Computed values

a regular Si-Si bond with added 2 F near the interface of SiO2 on Si(001), 0.2 Å into the amorphous SiO2 from interface 2 by HISS (remark: one site in one model; shallow levels aren't counted) => stable charge state throughout the Si band gap 0.00 e
the gas-phase reaction Ti(vinyl)(NMe2)3 → TiH(NMe2)3 + C2H2 by r2SCAN-D4//PBE0-D3(BJ) (remark: not checked against measurements) => ΔH‡_298K for a single step 200.8 kJ mol⁻¹
gaseous RhCp(PH3), name: (cyclopentadienyl)(phosphine)rhodium by ωB97M-V without VV10//ωB97X-D3(BJ) (remark: a ground state's spin is unsure) => molecular dipole moment 1.70 D
the reaction CCHO* + O* → CCO* + OH* on Ir(211) by r2SCAN+rVV10//rev-vdW-DF2 (remark: not checked against measurements) => reaction energy E_rxn, non-interacting separate adsorbates 0.07 eV
InGaZnO4 (amorphous), 10 non-hydroxyl O atoms (those within 4 Å of the defect) at interstitial H (charge +1; as a hydroxyl; nearest metals Zn at 2.4 Å, Ga at 2.5 Å, In at 2.8 Å, In at 2.9 Å and Zn at 2.9 Å) by DFT-r2SCAN (remark: not checked against measurements; a learned potential made the glass; includes a lasting rearrangement of the glass; without the cell's charged background, about 0.2 eV higher per unit of positive charge) => mean O 1s binding energy shift in the initial-state approximation, relative to the same atoms without the defect 0.08 eV
Rh/h-BN free-standing monolayer with a pentagon-heptagon grain boundary, tilt angle 21.8°, homoelemental N-N bonds (one Rh atom) by rev-vdW-DF2 on r2SCAN+rVV10 geometries (remark: the same calculation in r2SCAN+rVV10 missed its lab check; the highest hop lies on one face, not in the crossing) => relative energy of the permeation transition state (reference: isolated atom) -0.39 eV, saddle-point energy for permeation through the sheet, relative to an adatom on the pristine sheet 0.94 eV
In-substituted rutile TiO2 (12-f.u. supercell, 2 In_Ti, 1 oxygen vacancy), lowest arrangement found, stress-free, space group Pm, the ideal rutile cell's axes a ≤ b, single domain at 0 K and fixed strain by DFT (LDA) (remark: the same calculation in r2SCAN+rVV10 missed its lab check; the rutile cell can't hold a distortion that may lower it; the cell is polar, so this may be a frozen ferroelectric's response; undoped rutile TiO2 comes out much too soft) => lowest principal static dielectric constant 27.7, intermediate principal static dielectric constant 66.2, maximum principal static relative permittivity 106
carbon-doped oxide (SiCOH) with two CH3 for every three Si (amorphous Si27C18O45H54 model), reaction Si-CH3 + HCl → Si-Cl + CH4 of one molecule with one Si-CH3 bond, at one 1.84 Å bond picked for a low transition state, with the attacked Si bonded to 3 O and 1 C, and the leaving C to 3 H and 1 Si at angles of 109°, 112° and 112° to the bond, before the molecule comes by r2SCAN+rVV10 (remark: the glass is a bond-switching model) => attacked-Si Bader charge 3.16 e, partial charge (Bader) on the leaving C -0.72 e
electron-impact fragmentation of SnF(OH)3 gas into the cation Sn(OH)3⁺ and the atomic anion F⁻ by ωB97M-V//ωB97X-D3(BJ) (remark: not checked against measurements) => thermodynamic threshold energy at 0 K 9.53 eV
ZrO2:Ti (Pca2₁, Ti on 6.25% of cation sites), (111) thin film, -1% epitaxial strain, one Zr30Ti2O64 SQS supercell, lowest unconstrained path found for ferroelectric switching of 32 f.u. by r2SCAN+rVV10 => transition-state cell volume normalised by the number of cation sites 33.67 Å³, computed bandgap energy (at the transition state) 3.7 eV
Ni ad-cluster of 6 atoms on Ag(111), energetically preferred flat adsorption geometry by r2SCAN+rVV10 => shortest Ni-Ni internuclear distance in the cluster 2.33 Å, closest contact with a surface Ag atom 2.54 Å, Q_Bader of the cluster 0.28 e, μ_spin(cluster), Hirshfeld 6.0 μB, adhesion energy of the cluster to the support, without cluster relaxation energy (positive = attractive) 7.94 eV
β-Si3N4, titanium-hydrogen pair (Ti_Si–H_i), charge -2, spin 1/2, about Cs symmetry, nucleus: N with 2 Si at 1.67 Å and 1 Ti at 1.93 Å, 1.93 Å from the atom with the most spin by PBEsol on HSE06 geometries => isotropic hyperfine parameter A_iso of ¹⁴N -3.14 MHz, ¹⁴N dipolar HFCC A_dip (A∥ = A_iso + 2A_dip) -0.35 MHz, ¹⁴N quadrupole coupling constant e²qQ/h 1.35 MHz, Voronoi spin population of the atom 0.003 electrons
hydroxylated monoclinic HfO2(-111), with 2.3 terminal OH and 2.3 bridging OH per nm², band of the bend of OH bonded to two Hf (the 4th highest in wavenumber of 4 such; one mode per cell) at the reacting site after the step O-H* + SiMe3(NMe2) → O-SiMe3* + HNMe2, 1.3 nm² cell by r2SCAN+rVV10 (remark: not checked against measurements; the product may have lower forms) => surface-normal component of the infrared intensity per cell 32 km/mol
amorphous Ga-Zn oxide (Ga:Zn = 2:1), O atom (neighbours Ga at 1.86 Å (which has 4 O), Ga at 1.90 Å (5 O), Ga at 2.04 Å (5 O); 3.81 Å from the defect) at an O vacancy (charge 0; the missing O was bonded to 3 Ga; nearest metals Ga at 1.4 Å, Ga at 1.6 Å, Ga at 2.3 Å, Zn at 3.2 Å and Ga at 3.3 Å) by LAK on r2SCAN geometries (remark: such values missed their lab check; a learned potential made the glass) => NQCC C_Q for ¹⁷O 4.47 MHz, asymmetry parameter η of the electric field gradient tensor 0.40
a-In–Ga–Zn–O with cation ratio In:Ga:Zn = 2:2:1, O atom (bonded to 2 In, 1 Ga and 1 Zn at 1.89 to 2.30 Å), sample 5, generated by quenching, no defect introduced by HSE06 on r2SCAN geometries (remark: such values missed their lab check; a learned potential made the glass; the sign means little, as η is near 1) => NQCC C_Q for ¹⁷O 2.40 MHz
elementary step CH2C(CH)OH* + * → CH2C(CH)O* + H* on Rh(111) by harmonic transition-state theory on optB88-vdW//rev-vdW-DF2 (remark: the same calculation in rev-vdW-DF2 missed its lab check on barriers) => log10(k_f/s⁻¹) at 200 °C 5.2, log10(k_f/s⁻¹) at 300 °C 6.5, log10(k_f/s⁻¹) at 400 °C 7.5, log10 of the reverse rate constant in s⁻¹ at 300 °C, per site at unit coverages 7.1
hafnium-alloyed rutile TiO2 containing 2 Hf in place of Ti per 8 formula units, one quasi-random supercell, fully relaxed lattice, P1 symmetry, parent rutile axes a ≤ b by r2SCAN+rVV10 (remark: this method missed its lab check; the cell is polar, so this may be a frozen ferroelectric's response; undoped rutile TiO2 comes out much too soft) => soft-mode frequency along the a axis 163 1/cm, soft-mode frequency (E ∥ b) 159 1/cm, soft TO mode frequency for E ∥ c 188 1/cm, fraction of the a-axis ionic permittivity due to the soft mode 0.73, soft-mode fraction of the ionic dielectric constant along b 0.67, soft-mode fraction of the ionic dielectric constant along c 0.68
clean AlN(10-10) surface, reaction Zn (adatom) + Al (top layer) → Zn (top layer) + Al (adatom) (an adatom's exchange into the top layer), in-plane supercell area 1.23 nm² by transition-state theory on rev-vdW-DF2//r2SCAN+rVV10 (remark: not checked against measurements) => log k (base 10, s⁻¹), 1100 °C 4.7, log k (base 10, s⁻¹), 1350 °C 6.0, log k (base 10, s⁻¹), 1600 °C 6.9
F-doped silicon oxide (SiOF) with 7 at.% F (amorphous Si36F8O68 model), reaction Si-F + HF → Si-F + HF of one molecule with one Si-F bond, at one 1.58 Å bond picked for a low transition state, with the attacked Si bonded to F at 1.58, O at 1.60, O at 1.61 and O at 1.61 Å, and the leaving F to Si at 1.58 Å, the 1st of 2 such by r2SCAN+rVV10 (remark: this method missed its lab check on reaction energies; the glass is a bond-switching model; an exchange, so it measures only a rearrangement of the glass) => reaction energy (relative to the gas-phase molecule and pristine glass, by-product in the gas phase, negative if exothermic) 0.00 eV
the gas-phase reaction TiH(NEt2)3 → Ti(NEt2)2 + HNEt2 by ωB97M(2)//PBE0-D3(BJ) (remark: not checked against measurements; the saddle lies below the separated products; the program warned about an electronic state; the products need a change of spin) => ΔH‡_298K for a single step 210.5 kJ mol⁻¹
an adlayer of NH2 on Si-terminated TaSi2(10-12), 1.53 nm² cell by optB88-vdW//rev-vdW-DF2 (remark: not checked against measurements; the surface itself rearranges; lies above a mixture of thinner and denser layers in rev-vdW-DF2; may be far too high, as forms that rebuild the surface were set aside) => adlayer formation energy per adsorbate at 14.4/nm², with gaseous NH3 and H2 as reference states -0.40 eV
amorphous oxide of In and Zn in the atomic ratio 1:3, O atom (neighbours Zn at 1.84 Å (which has 4 O), Zn at 1.84 Å (4 O), In at 2.11 Å (4 O); H at 2.26 Å; 2.26 Å from the defect) at an O vacancy holding one H (charge -1; as H on metal; the missing O was bonded to 1 In and 3 Zn; nearest metals In at 1.4 Å, Zn at 1.8 Å, Zn at 2.1 Å, Zn at 2.7 Å and Zn at 3.3 Å) by r2SCAN ΔSCF (remark: not checked against measurements; a learned potential made the glass; it may ionize in a larger cell; metals trap two of the electrons, and in HSE06 such forms are almost never as stable as charge +1; without the cell's charged background, about 0.2 eV higher per unit of positive charge) => E_B(O 1s) − ⟨E_B(O 1s, defect-free film)⟩ -1.17 eV
AlMe3 adsorbed on α-cristobalite SiO2(101) with 4.9 Cl per nm², molecular adsorbate, areal density 0.61 nm⁻² by r2SCAN+rVV10 (remark: not checked against measurements; at best metastable, as a reacted form is lower in r2SCAN+rVV10) => binding energy relative to ½ Al2Me6(g) (negative = more stable than the free dimer) 0.15 eV
MeOH adsorbed on hydroxylated bixbyite In2O3(111), with 3.4 bridging OH per nm², molecular adsorbate, areal density 0.56 nm⁻² by HSE06-D3//r2SCAN+rVV10 (remark: not checked against measurements) => adsorption energy (negative if bound) -1.15 eV
a-In–Ga–Zn–O with cation ratio In:Ga:Zn = 3:1:2, In atom (with a share of the trapped electrons; neighbours O at 2.13, 2.17 and 2.30 Å; nearest metal Ga at 2.59 Å; 5.25 Å from the defect) at an O vacancy holding one H (charge -1; as H on metal; the missing O was bonded to 2 In and 1 Ga; nearest metals In at 2.0 Å, In at 2.3 Å, Ga at 2.4 Å, Ga at 3.0 Å and Zn at 3.5 Å) by DFT-r2SCAN (remark: not checked against measurements; a learned potential made the glass; metals trap two of the electrons, and in HSE06 such forms are almost never as stable as charge +1; without the cell's charged background, about 0.2 eV higher per unit of positive charge; with the core hole its sign may differ) => In 1s binding energy shift without final-state effects, relative to the In average in the defect-free film 0.45 eV, initial-state chemical shift of the In 1s XPS binding energy from the same atom's defect-free value -0.43 eV
layered hexagonal (held flat) GaN with Er on 16.7% of the cation sites, stress-free, one quasi-random Ga40Er8N48 cell by HSE06 on r2SCAN+rVV10 geometries (remark: not checked against measurements) => relative energy (wurtzite phase = 0) 363.4 meV per formula unit
bare Mo(110), full inhibitor layer of methanesulfonic acid (bound by MeSO3H → CH3SO3* + ½ H2), 1.54 nm² cell, 5.9 molecules per nm² by r2SCAN+rVV10 => mean d(O-Mo) of the bonds to the surface 2.17 Å, mean d(S-Mo) of the bonds to the surface 3.03 Å, mean Bader charge of the largest adsorbed fragment of a molecule -0.72 e, change in the cell's dipole moment from the uninhibited surface (positive if its positive end points outward) 1.21 e Å
YIr2Si2 (I4/mmm), (101) top surface, current along [010], single crystal with fully diffuse surfaces by r2SCAN + a Boltzmann size-effect model (remark: not checked against measurements; its bulk resistivity comes from a calculation that missed its lab check) => thin-film resistivity at 295 K and 5 nm thickness 48.7 micro-ohm cm, thin-film resistivity at 295 K and 10 nm thickness 37.2 micro-ohm cm, thin-film resistivity at 295 K and 20 nm thickness 30.9 micro-ohm cm
Ni3Si (Pm-3m), jump of one host Si atom into a neighboring Si vacancy, 3.46 Å jump with fractional vector 1, 0, 0 by PBEsol + a wind-force scattering model (remark: the same calculation in r2SCAN missed its lab check; may be far off, as the crystal has few carriers; not relaxed in its magnetic state; the calculated sign isn't robust; its sign is often wrong in transition metals) => K (= Z*_w·ρ, j ∥ jump direction, negative along the electron flow) 54 micro-ohm cm
Ge3≡Ge• dangling bond near the GeO2/Ge(001) interface, 0.8 angstroms inside the germanium from interface 1 by TASK (remark: one site in one model; shallow levels aren't counted) => stable charge state throughout the Ge band gap -1 e
wurtzite GaN, interstitial tungsten atom (W_i), charge +3, spin 1/2, about Cs symmetry, nucleus: Ga with 4 N at 1.91 to 2.02 Å, 2.91 Å from the atom with the most spin by r2SCAN on HSE06 geometries (remark: the isotropic part lacks core polarization; in a test radical the isotropic part was over 25% off the all-electron value) => Fermi contact term for ⁶⁹Ga 21.3 MHz, Ga-69 dipolar hyperfine constant A_dip (A∥ = A_iso + 2A_dip) 0.65 MHz
BH2I⁺ → BH2⁺ + I (gas phase) by ωB97M-V//ωB97X-D3(BJ) (remark: not checked against measurements) => dissociation energy at 0 K 2.07 eV